First-principles data

Formula  System  Theory  Remark  ΔE$_{elec}$ (doublet − quartet) [eV]
gaseous WCl3  name: tungsten trichloride  r²SCAN-D4//ωB97X-D3(BJ)  the doublet is spin-contaminated, so the true gap may differ much  0.42
gaseous RhOI⁺  quartet, cation of: iodooxorhodium  ωB97M-V//ωB97X-D3(BJ)  the doublet is spin-contaminated, so the true gap may differ much; a ground state's spin is unsure  0.01
gaseous Fe(CO)3(OH2)⁺  quartet, cation of: aquatricarbonyliron  PBE0-D3(BJ)//ωB97X-D3(BJ)  a ground state's spin is unsure  0.19
gaseous TiCpBr⁻  quartet, anion of: bromo(cyclopentadienyl)titanium  PBE0-D3(BJ)//ωB97X-D3(BJ)  the doublet is spin-contaminated, so the true gap may differ much; a ground state's spin is unsure  0.35